Calculated properties

At the r²SCAN level, Zr substituting for Hf at the (101) twin boundary in monoclinic HfO₂ (q = 0, 1 solute atom per 0.82 nm²) (remark: not checked against measurements) shows a segregation energy from a substitutional site in bulk HfO2 (negative if bound) (most stable site) of -0.05 eV.